First-principles data

HfN (hafnium nitride) (P6_3/mmc, #194), (10-10) surface plane, slab thickness = 13.5 Å
functional: PBEsol
E_vac − E_F: 3.80 eV
experimental value: HfN (Fm-3m): work function = 3.7 eV

Sr2CaMg3, (110) film, about 9 Å thick (on the ordered crystal's own axes)
functional: r2SCAN
E_vac − E_F: 3.02 eV

Ti2Ir3Sn2 (R3m, #160)
functional: optB88-vdW
remark: doubtful: it includes the strain energy of another functional's geometry
heat of formation: -0.43 eV/atom

Si3GeO8 (P-4, #81)
functional: HSE06
strong-absorption onset (α = 10 μm⁻¹): 8.583 eV
reflectance at 589 nm: 3.334 %
n at 589 nm: 1.447
optical constant k at λ = 589 nm: 0.000
n at 193 nm: 1.547
optical constant k at λ = 193 nm: 0.000

InGa4P2N2Sb (Imm2, #44)
functional: WC
remark: doubtful: it includes the strain energy of another functional's geometry
mixing energy relative to InGa4P4Sb and InGa4N4Sb in the Imm2 structure: 115.0 meV atom⁻¹

In2Al2N3P (Pm, #6), neutral In_P defect, 32-atom simulation cell
functional: r2SCAN
density of states N(E) averaged over approximately E_F ± 0.4 eV: 0.058 states/eV per atom

Mn5Ir (P-62m)
functional: r2SCAN
density of states N(E) averaged over approximately E_F ± 0.4 eV: 1.170 states/eV per atom

YNiGe (Pnma), Ta substituting for Y, 1 in 8
functional: SCAN+rVV10
density of states N(E) averaged over approximately E_F ± 0.4 eV: 0.506 states/eV per atom

Nb3S4 (P63/m), O substituting for S (6-fold site), 1 in 16
functional: LDA
remark: doubtful: it includes the strain energy of another functional's geometry
substitution energy E_sub: -0.86 eV

V2MoGe6 (C222), neutral V-on-Ge antisite (next to 5 Ge, 3 Mo and 2 V), 36-atom cell, from the pure elements
functional: r2SCAN
formation enthalpy: 0.37 eV

ScAsTe (P4/nmm, #129), neutral As_Sc defect, 24-atom simulation cell
functional: HSE06
remark: doubtful
density of states N(E) averaged over approximately E_F ± 0.4 eV: 0.225 states/eV per atom

Ta2BSe2 (R-3m), sheet, 3 layers
functional: rVV10
density of states N(E) averaged over approximately E_F ± 0.2 eV: 0.365 states/eV per atom

NaBeSb (P4/nmm)
functional: HSE06
cell parameter a: 4.187 Å
c lattice constant: 7.285 Å
ρ: 3.997 g cm⁻³
average nearest-neighbor distance: 2.753 Å
average bond length from Na to its 9 closest atoms: 3.228 Å
experimental value: NaBeSb (Ni2In type, P63/mmc): density = 3.71 g/cm³ (directly measured density)

CoAu5InSn (Pm, #6)
functional: PBEsol
theoretical energy gap: 0.00 eV

Ag2Zn8Ga (C2/m, #12), (001) surface plane, slab thickness = 12.7 Å
functional: HSE06
density of states N(E) averaged over approximately E_F ± 0.2 eV: 0.232 states/eV per atom

TiNbCN (I4_1md, #109), (110) surface plane, slab thickness = 9.2 Å
functional: PBEsol
E_vac − E_F: 3.54 eV

TaNi5 (Cmmm, #65), Sc_Ta defect, 1-in-6 replacement
functional: PBEsol
substitution energy E_sub: -0.06 eV

TiTaWAl (P4mm, #99)
functional: HSE06
remark: doubtful: it includes the strain energy of another functional's geometry
heat of formation: -0.26 eV/atom

La2Ni2Au (Cmmm, #65), (110) surface plane, slab thickness = 11.3 Å
functional: PBEsol
density of states N(E) averaged over approximately E_F ± 0.2 eV: 0.817 states/eV per atom

Sr3Ga4 (Immm, #71), (010) surface plane, slab thickness = 11.8 Å
functional: r2SCAN
average nearest-neighbor distance: 2.849 Å
slab thickness between the outermost nuclei: 9.430 Å
closest atom–atom distance: 2.455 Å

Ca2N2I (C2/c, #15), (010) surface plane, slab thickness = 8.1 Å
functional: HSEsol
remark: doubtful: this k-mesh is coarse for a metal
EA: 2.00 eV

CaO2 (Pna21), (010) surface, 5.4 Å film
functional: PET-OMat-S (machine-learned potential)
γ_surf: 1.29 J m⁻²

Cu4Zn5 (I4/mmm, #139), (110) surface plane, slab thickness = 11.2 Å
functional: AM05
remark: doubtful
density of states N(E) averaged over approximately E_F ± 0.2 eV: 0.242 states/eV per atom

CaLa2Zn (P4/mmm, #123), neutral V_Zn defect, 32-atom supercell, referenced to the pure elements
functional: r2SCAN
formation enthalpy: 1.29 eV

SrAgAl2Si (Imm2, #44), (100) surface plane, slab thickness = 8.4 Å
functional: HISS+SOC
density of states N(E) averaged over approximately E_F ± 0.2 eV: 0.342 states/eV per atom

SrRuTeO6 (P312, #149), neutral Te_i defect, 27-atom simulation cell
functional: PBEsol
remark: doubtful
theoretical width of the largest electronic gap close to E_F: 0.588 eV

Zr4CuGa (P4/mcc, #124)
functional: HSE06
theoretical energy gap: 0.00 eV

MgZrSi2O7 (C2, #5), neutral Cu_i defect, 33-atom simulation cell
functional: PBE0
theoretical width of the largest electronic gap close to E_F: 3.231 eV
theoretical HOMO-LUMO energy gap ΔE_HL: 1.972 eV
total spin magnetic moment of the cell: 1 μ_B
largest atomic spin magnetic moment: 0.676 μ_B

MgYSc (P4/nmm, #129), (001) surface plane, slab thickness = 13.8 Å
functional: PBEsol
γ_surf: 1.30 J m⁻²

Rb2PdF6 (Fm-3m, #225), (111) surface plane, slab thickness = 14.8 Å
functional: PET-MAD-S 1.6 (machine-learned potential)
γ_surf: 0.14 J m⁻²

Pt2S3 (R-3m)
functional: rev-vdW-DF2
density of states N(E) averaged over approximately E_F ± 0.4 eV: 0.245 states/eV per atom

clinopyroxene CaZnGe2O6, (001) surface plane, slab thickness = 7.9 Å
functional: HSE06
VBM depth below vacuum: 7.59 eV